Computed values

Task: estimate the MACE-MPA-0 (machine-learned potential) result for KLaHfO4 (P4/nmm).
Answer: frequency of the lowest Γ-point optical mode (negative values denote imaginary frequencies) 37.67 cm-1

Task: estimate the PBE+D3(BJ) result for LiOH (P4/nmm) (-0.75% uniaxial strain along [100]).
Answer: frequency of the lowest Γ-point optical mode (negative values denote imaginary frequencies) 287.6 cm-1, average high-frequency dielectric constant 2.373 and isotropically averaged refractive index n(λ → ∞) 1.540
In experiments on unstrained LiOH (P4/nmm), the refractive index is 1.464.

Task: estimate the MACE-MPA-0 (machine-learned potential) result for EuGe2-type barium disilicide.
Answer: frequency of the lowest Γ-point optical mode (negative values denote imaginary frequencies) 131.7 cm-1

Task: estimate the GGA-PBE result for aluminum nitride (P6_3/mmc) (started as NiAs type).
Answer: frequency of the lowest Γ-point optical mode (negative values denote imaginary frequencies) 189.8 cm-1, average high-frequency dielectric constant 5.247, isotropically averaged refractive index n(λ → ∞) 2.291 and birefringence Δn (n_e − n_o) 0.041
Experimentally, AlN (P63mc) has an electronic permittivity of 4.6 and a refractive index of 2.15 (at 413.3 nm).

Q: What does MACE-MPA-0 (machine-learned potential) give for TbCd2Ga intermetallic (Fm-3m)?
A: The frequency of the lowest Γ-point optical mode (negative values denote imaginary frequencies) is 92.99 cm-1.

Q: What does r2SCAN meta-GGA give for luzonite AlGa3As4 (P-43m)?
A: The frequency of the lowest Γ-point optical mode (negative values denote imaginary frequencies) is 81.38 cm-1.

Task: estimate the r2SCAN meta-GGA result for α-germanium telluride.
Answer: frequency of the lowest Γ-point optical mode (negative values denote imaginary frequencies) 102.7 cm-1

Q: What does PET-MAD-S 1.6 (machine-learned potential) give for indium aluminum nitride (InAlN2) (R-3m)?
A: The frequency of the lowest Γ-point optical mode (negative values denote imaginary frequencies) is 112.3 cm-1.

Task: estimate the GGA-PBEsol result for SiGeO4 (Cmmm).
Answer: frequency of the lowest Γ-point optical mode (negative values denote imaginary frequencies) 140.1 cm-1

Task: estimate the DFT-LDA result for 2H-tungsten diselenide (-0.5% biaxial strain in the (0001) plane).
Answer: frequency of the lowest Γ-point optical mode (negative values denote imaginary frequencies) 24.89 cm-1, average high-frequency dielectric constant 12.88 and isotropically averaged refractive index n(λ → ∞) 3.589
As measured, unstrained WSe2 (P63/mmc) has a refractive index of 4.5 (at 589 nm, only one index listed).

Q: What does GFN1-xTB (tight binding) give for In3P2As (Pmm2)?
A: The frequency of the lowest Γ-point optical mode (negative values denote imaginary frequencies) is 33.61 cm-1.

Task: estimate the MACE-MPA-0 (machine-learned potential) result for InGaNAs (R3m).
Answer: frequency of the lowest Γ-point optical mode (negative values denote imaginary frequencies) 66.15 cm-1